Simulation summary

PBEsol ΔSCF on r2SCAN+rVV10 geometries run on α-cristobalite SiO2(101) with 2.4 OSiMe3 and 2.4 OH per nm², surface C atom (bonded to 3 H, and to Cl of the adsorbate; 0.4 Å below the adsorbate-free surface's top heavy atom) beside reacted ClF3 (split into CH3Cl (with CH3 from the slab, with no bond to the surface), CH3F (with CH3 from the slab, with no bond to the surface) and 2 × F (on Si)), coverage 0.61 per nm² (remark: its lab check passed, but had no case like this; one of several forms of this termination; other products may be lower) finished: core-level C 1s binding energy (from the vacuum level of the adsorbate-free surface, calibrated to one measured line) = 290.81 eV
HISS run on O-vacancy defect in a-In-Ga-Zn-O of metal composition In:Ga:Zn = 2:1:2 (atomic), 161-atom sample no. 5 (remark: a learned potential made the glass; not checked against measurements; corrected for the glass's own relaxation) finished: transition level below conduction band (+2/0, between each charge's most stable site) = -0.05 eV
hybrid DFT (HSE06) run on α-Al2O3 (space group R-3c), N–N defect pair (N_O–N_O), charge +1, spin 1/2, about C1 symmetry, nucleus: Al with 4 O at 1.76 to 2.22 Å and 2 N at 1.86 to 2.05 Å, 2.05 Å from the atom with the most spin (remark: the isotropic part lacks core polarization) finished: isotropic ²⁷Al hyperfine coupling a = -22.2 MHz, axial ²⁷Al hyperfine coupling b (A∥ = a + 2b) = 3.88 MHz
r2SCAN+rVV10 run on amorphous silicon oxycarbide with 9% C and no H (modelled as Si42C10O64), one H2O molecule, at one cell's lowest site, centred 2.67 Å from the nearest atom of the undisturbed glass, closest contact H to O 1.94 Å (remark: not checked against measurements; the glass is a bond-switching model; for the intact gas, which may also react with the glass) finished: solution energy (from the free gas, negative if bound) = -0.64 eV, zero-point correction to the solution energy = 0.09 eV
ωB97M(2)//PBE0-D3(BJ) run on gas-phase reaction Al(CH3CH(CH3)O)(C2H5)2 → Al(CH3CH(CH3)O)(C2H5)(CH2) + CH3 (remark: not checked against measurements) finished: reaction enthalpy at 298 K = 349.3 kJ/mol
RPBE run on Σ49 (853)[-111] symmetric tilt grain boundary in bcc W (remark: the same calculation in r2SCAN missed its lab check) finished: grain boundary energy = 2.208 J/m²
hybrid DFT (HSE06) run on near-interface oxygen vacancy in a-HfO2/a-InGaZn4O7, 1.8 Å into the amorphous HfO2 from interface 1 (remark: one site in one model; shallow levels aren't counted; the defect moves or rebonds away from this site; a lower structure may be missing) finished: stable charge across the gap of amorphous InGaZn4O7 = 2 e
ωB97M-V//ωB97X-D3(BJ) run on gaseous MnBr(CO), name: bromo(carbonyl)manganese finished: Mn 3d share of the orbital emptied by vertical ionization = 44 %, C 2p share of the orbital emptied by vertical ionization = 30 %, O 2p share of the orbital emptied by vertical ionization = 17 %, Br 4p share of the orbital emptied by vertical ionization = 4 %, share of the orbital emptied by vertical ionization that lies outside the free atoms' occupied shells = 5 %, root-mean-square radius of the orbital emptied by vertical ionization = 1.6 Å
CCSD(T)//ωB97X-D3(BJ) run on homogeneous gas-phase silylation step MoO2Br2 + Si2H6 → MoO2(SiH3)Br + SiH3Br (remark: not checked against measurements; a species has a lower, rearranged form) finished: reaction enthalpy at 298 K = 31.1 kJ/mol
B3LYP-D4/C-PCM run on third transition state in the aqueous cleavage of the Si-N bond of Si(NHSiH3)2F-NHSiH3 (a cluster model of silicon nitride) by water (helped by NH4⁺), 3 further explicit waters, etchant at 1 mol/L, associative path; at this point: 2 H transfers finished: Si-N distance (bond to the leaving group) = 1.722 Å, magnitude of the imaginary frequency = 753 cm-1
PBE0-D3(BJ)//ωB97X-D3(BJ) run on gas-phase dissociative electron attachment e⁻ + Nb(NtBu)Cl → Nb(NtBu) + Cl⁻ (remark: not checked against measurements) finished: thermochemical threshold energy at 0 K = 1.12 eV
ωB97M-V/SMD//B3LYP-D4 with no outer waters run on monoanion [Ta(C6H5O7)(OH)3]⁻ in water solution, distorted octahedral, singlet, ligand bound by 1 alcohol O and 2 carboxyl O, protonated at carboxyl O; ligand, in any protonation state: citrate finished: intrinsic atomic orbital charge on Ta = 1.99 e, intrinsic atomic orbital charge on the citrate ligand = -1.85 e, mean intrinsic atomic orbital charge per hydroxide ligand = -0.38 e, intrinsic atomic orbital charge on the most positive H = 0.420 e
rev-vdW-DF2 run on Al in place of one Ir atom 4.4 Å below the Ir(111) surface finished: height of Al above the clean surface's top atoms = -4.41 Å, displacement of Al from the lattice site = 0.01 Å, distance from Al to the nearest Ir = 2.71 Å, Bader charge of Al = 2.15 e, largest displacement of a host atom = 0.03 Å
rev-vdW-DF2//r2SCAN+rVV10 run on Ta(110) with 0.8 Cl/nm² on the terrace, etch step *TaCl4 + *Cl → TaCl5(g) (the Ta is an adatom, and takes Cl from the terrace), 1.23 nm² cell (remark: not checked against measurements; its electronic state is in doubt) finished: desorption energy of the gaseous product (from its lowest adsorbed form found) = 4.74 eV
transition-state theory on r2SCAN+rVV10 run on clean Ru(0001) surface, reaction [C2H3O2]* + Ru(chd)(CO)3 → [C2H3O2]Ru(chd)(CO)2* + CO (Ru(chd)(CO)3 = tricarbonyl(1,3-cyclohexadiene)ruthenium) at a full inhibitor layer of acetic acid (bound by AcOH → C2H3O2* + ½ H2; 7.6 per nm²), 1.57 nm² cell, gas at 10 Pa (remark: not checked against measurements; an unconfirmed saddle; with estimated vibrations) finished: Arrhenius activation energy of the reaction from the adsorbed state (250 °C) = 2.29 eV, log10 of the prefactor of the reaction from the adsorbed state in s⁻¹ (250 °C) = 10.2, log10 of the rate constant of the reaction from the adsorbed state in s⁻¹ (250 °C) = -11.8, log10 of the reverse rate constant in s⁻¹ (250 °C) = 6.9, log10 of the reaction probability per collision (250 °C) = -26.5
HISS run on interstitial H in amorphous In-Ga-O with an In/Ga atomic ratio of 1/5, 180-atom sample no. 2 (remark: a learned potential made the glass; the activation energy is too high, to judge by measurements) finished: long-range migration barrier from the deepest site (charge +1) = 1.37 eV